First-principles data

formula; case; method; remark; result
the reaction Rh(CH2CHCH2)(CO)2* + O* → Rh(CH2CHCH2)(CO)* + CO2* on Rh(111); -; rev-vdW-DF2; this method puts whole depositions too far uphill; reaction energy (each species adsorbed separately) 0.84 eV
bare (110) face of tungsten; "reaction [C5H14NSi]* + HfI4 → I* + [C5H14NSi]HfI3* at a full inhibitor layer of (dimethylamino)trimethylsilane (bound by SiMe3(NMe2) → SiC5H14N* + ½ H2; 2.0 per nm²), 1.48 nm² periodic slab, gas held at 10 Pa"; transition-state theory on optB88-vdW//r²SCAN+rVV10; "not checked against measurements; the product can fall back, so it assumes a further step that takes 1 s; the top may be a constrained point on the way into the layer; with estimated vibrations"; "log10 of the net rate per site in s⁻¹, ignoring competing reactions (150 °C) -10.6; log10 of the net rate per site in s⁻¹, ignoring competing reactions (250 °C) -10.9; log10 of the net rate per site in s⁻¹, ignoring competing reactions (350 °C) -11.4"
one Hf atom on free-standing pristine monolayer 1H-MoTe2; -; RPBE on r²SCAN+rVV10 geometries; "not checked against measurements; the top is a crossing of two electronic states; a trap on the path costs more to leave; assumes that the spin changes freely"; barrier to pass through the sheet from where it lands 0.32 eV
InGaZnO4 quenched into the amorphous state at 270 K ps⁻¹; "O atom (bonded to 1 In and 2 Ga; 1.62 Å from the defect) at an O vacancy (charge +2; the missing O was bonded to 2 In and 1 Ga; nearest metals Ga at 1.9 Å, In at 2.4 Å, In at 2.6 Å, Ga at 3.5 Å and Ga at 3.5 Å)"; r2SCAN; "not checked against measurements; a learned potential made the glass; without the cell's charged background, about 0.2 eV higher per unit of positive charge; with the core hole its sign may differ"; "initial-state O 1s binding-energy shift (relative to its element's mean in the defect-free film) 0.93 eV; initial-state O 1s binding-energy shift (relative to the same atom without the defect) 0.83 eV"
Si(110) with a monolayer of H (one on each outermost Si atom); etch step (*Si)(*SiH)2SiH + NH3(g) → (*Si)(*SiH)SiH(NH2) + *SiH2 (NH3 breaking the Si-Si chain bond), cell area 1.25 nm²; transition-state theory on HSE06-D3(BJ)//r²SCAN+rVV10 with a ωB97M-V cluster correction; r2SCAN+rVV10 missed its lab check on barriers; "log10 of the rate of crossing the barrier in s⁻¹ (from the gas at 1 Torr, per free site, 25 °C) -25.8; log10 of the rate of crossing the barrier in s⁻¹ (from the gas at 1 Torr, per free site, 250 °C) -13.7; log10 of the rate of crossing the barrier in s⁻¹ (from the gas at 1 Torr, per free site, 600 °C) -7.1; log10 of the rate constant of crossing the barrier in s⁻¹ (from the adsorbed state, 25 °C) -19.8"
free-electron attachment to vapor-phase BH(AsH3) releasing one hydrogen atom and leaving B(AsH3)⁻ as a loosely bound adduct of its fragments; -; CCSD(T)//ωB97X-D3(BJ); "not checked against measurements; a ground state's spin is unsure; a species has a lower, rearranged form; the neutral has a lower form"; thermochemical threshold energy at 0 K 2.70 eV
amorphous oxide with a metal composition of In:Ga:Zn = 1:4:1; O atom (bonded to 2 Ga and 1 Zn at 1.81 to 1.99 Å), quenched structure 1, no defects; r2SCAN; "such values missed their lab check; a learned potential made the glass"; "quadrupole coupling C_Q of ¹⁷O 5.04 MHz; field-gradient asymmetry η 0.73"
reactant adduct in the vapor-phase protolysis step BCl3 + NH3 → BCl2NH2 + HCl; in the singlet electronic state; PBE0-D3(BJ)//ωB97X-D3(BJ); not checked against measurements; enthalpy at 298 K relative to the separated reactants -106.0 kJ/mol